Calculated properties

When a carbon-for-oxygen substitution in α-alumina (C relaxed into a vacancy–C_i-like complex with q = +4, phonon–electron scattering omitted, directional avg.) is calculated with HSE06 (partly with r²SCAN force constants) + T-matrix and Boltzmann transport (remark: the same calculation in r2SCAN missed its lab check on dopants that give free carriers; the defect's scattering is probably a little low), the threshold defect concentration (lowering the lattice thermal conductivity at 300 K by 10%) is 1.6e+19 cm⁻³ and the threshold defect concentration (lowering the lattice thermal conductivity at 300 K by 50%) is 2.5e+20 cm⁻³. When a platinum-for-carbon substitution in 3C-silicon carbide (charge-neutral) is calculated with PBEsol (partly with r²SCAN force constants) + T-matrix and Boltzmann transport (remark: the same calculation in r2SCAN missed its lab check; from a small supercell, whose images affect the defect strongly), the threshold defect concentration (lowering the lattice thermal conductivity at 300 K by 10%) is 1.8e+18 cm⁻³ and the threshold defect concentration (lowering the lattice thermal conductivity at 300 K by 50%) is 3e+19 cm⁻³. When oxygen on a lattice site in diamond cubic silicon [Fd-3m, #227] (charge state -1, 1 unpaired electron, off-center O, resembling a vacancy-interstitial pair, phonon-carrier scattering neglected) is calculated with r²SCAN + T-matrix and Boltzmann transport (remark: this method missed its lab check on dopants that give free carriers; leaves out scattering by the defect's spin or reorientation), the threshold defect concentration (lowering the lattice thermal conductivity at 300 K by 10%) is 3e+18 cm⁻³ and the threshold defect concentration (lowering the lattice thermal conductivity at 300 K by 50%) is 5.1e+19 cm⁻³. When Si on As's site in zinc-blende GaAs [F-43m] (charge -1, no free-carrier scattering) is calculated with HSE06 (partly with r²SCAN force constants) + T-matrix and Boltzmann transport (remark: the same calculation in r2SCAN missed its lab check on dopants that give free carriers; the defect's scattering is probably a little low), the threshold defect concentration (lowering the lattice thermal conductivity at 300 K by 10%) is 5.9e+19 cm⁻³ and the threshold defect concentration (lowering the lattice thermal conductivity at 300 K by 50%) is 9.5e+20 cm⁻³.